Computed values

With r²SCAN, we obtain for the In–In complex (InGa–InGa) in zinc blende gallium monoarsenide an E_b (In(Ga)⁰ + In(Ga)⁰ → (In(Ga)–In(Ga))⁰, isolated defects minus complex) of -0.02 eV.
Calculations on a vacancy of Hf next to a vacancy of O in HfO2 (Pca21) with HSE06 (remark: v_Hf–v_O(-6) may not be converged; v_Hf(-4) may not be converged; v_Hf can rearrange into a lower defect) yield an E_b (n-type limit, E_F = E_c, isolated defects minus complex) of -0.47 eV.
Calculations on the Hf–vacancy complex (HfZr–VZr) in monoclinic zirconium(IV) oxide with PBE0 (remark: the host may rearrange around Hf_Zr–v_Zr(0); Hf_Zr–v_Zr can rearrange into a lower defect; the host may rearrange around v_Zr(0); v_Zr can rearrange into a lower defect) yield an E_b (Hf(Zr)⁰ + Va(Zr)⁰ → (Hf(Zr)–Va(Zr))⁰, isolated defects minus complex) of 0.01 eV.
With PBE0, we obtain for the H–H complex (H(i)–H(i)) in HfZrO4 (hafnium zirconate) (Pc) (compositionally ordered alloy) an E_b (H(i)⁺ + H(i)⁺ → (H(i)–H(i))²⁺, isolated defects minus complex) of -0.14 eV, an E_b (H(i)⁻ + H(i)⁺ → (H(i)–H(i))⁰, isolated defects minus complex) of 0.27 eV and an E_b (H(i)⁻ + H(i)⁻ → (H(i)–H(i))²⁻, isolated defects minus complex) of 0.35 eV.
Calculations on the O–Y complex (ON–YAl) in wurtzite aluminium nitride with HSE06 yield an E_b (p-type limit, E_F = E_v, isolated defects minus complex) of 0.44 eV, an E_b (E_F = E_v + E_g/2, isolated defects minus complex) of 0.56 eV, an E_b (n-type limit, E_F = E_c, isolated defects minus complex) of 0.83 eV and an E_b (neutral defects, isolated defects minus complex) of 0.86 eV.
With PBE0, we obtain for Sn on In's site next to a vacancy of O in bixbyite In2O3 (Ia-3) an E_b (Sn(In)⁺ + Va(O)²⁺ → (Sn(In)–Va(O))³⁺, isolated defects minus complex) of -0.94 eV.
Calculations on C on O's site next to interstitial F in α-quartz SiO2 (P3221) with HSE06 (remark: C_O–F_i can rearrange into a lower defect; F_i can rearrange into a lower defect) yield an E_b (C(O)²⁺ + F(i)⁻ → (C(O)–F(i))⁺, isolated defects minus complex) of 4.96 eV, an E_b (C(O)⁰ + F(i)⁰ → (C(O)–F(i))⁰, isolated defects minus complex) of 4.46 eV and an E_b (C(O)⁰ + F(i)⁻ → (C(O)–F(i))⁻, isolated defects minus complex) of 0.92 eV.
With HSE06, we obtain for Ca on Ga's site next to Ge on Ga's site in wurtzite GaN (P63mc) an E_b (p-type limit, E_F = E_v, isolated defects minus complex) of 0.20 eV, an E_b (E_F = E_v + E_g/2, isolated defects minus complex) of 0.55 eV, an E_b (n-type limit, E_F = E_c, isolated defects minus complex) of 0.55 eV and an E_b (neutral defects, isolated defects minus complex) of 3.26 eV.
Calculations on the P–vacancy complex (PSi–VSi) in beta-trisilicon tetranitride with PBE0 (remark: P_Si–v_Si can rearrange into a lower defect; v_Si(-4) may not be converged; v_Si can rearrange into a lower defect) yield an E_b (P(Si)⁺ + Va(Si)⁴⁻ → (P(Si)–Va(Si))³⁻, isolated defects minus complex) of 2.90 eV.
Calculations on the C–C complex (CSi–CSi) in 4H-carborundum with r²SCAN yield an E_b (C(Si)⁰ + C(Si)⁰ → (C(Si)–C(Si))⁰, isolated defects minus complex) of -0.06 eV.
With HSE06, we obtain for the F–vacancy complex (FO–VO) in beta-gallium sesquioxide an E_b (F(O)⁺ + Va(O)²⁺ → (F(O)–Va(O))³⁺, isolated defects minus complex) of -0.70 eV and an E_b (F(O)⁺ + Va(O)⁰ → (F(O)–Va(O))⁺, isolated defects minus complex) of 0.33 eV.
Calculations on N on O's site next to N on O's site in α-quartz GeO2 (P3121) with PBE0 yield an E_b (N(O)⁰ + N(O)⁺ → (N(O)–N(O))⁺, isolated defects minus complex) of 2.90 eV, an E_b (N(O)⁰ + N(O)⁰ → (N(O)–N(O))⁰, isolated defects minus complex) of 1.18 eV and an E_b (N(O)⁻ + N(O)⁻ → (N(O)–N(O))²⁻, isolated defects minus complex) of -0.51 eV.
Calculations on the Ca–Cu complex (Ca(Al)–Cu(i)) in α-aluminum(III) oxide with HSE06 yield an E_b (Ca(Al)⁰ + Cu(i)²⁺ → (Ca(Al)–Cu(i))²⁺, isolated defects minus complex) of 1.20 eV, an E_b (Ca(Al)⁻ + Cu(i)²⁺ → (Ca(Al)–Cu(i))⁺, isolated defects minus complex) of 1.01 eV and an E_b (Ca(Al)⁻ + Cu(i)⁺ → (Ca(Al)–Cu(i))⁰, isolated defects minus complex) of 0.68 eV.
With PBE0, we obtain for the Y–Zr complex (YLa–ZrLa) in A-lanthanum sesquioxide an E_b (Y(La)⁰ + Zr(La)⁺ → (Y(La)–Zr(La))⁺, isolated defects minus complex) of 0.17 eV and an E_b (Y(La)⁰ + Zr(La)⁻ → (Y(La)–Zr(La))⁻, isolated defects minus complex) of 0.22 eV.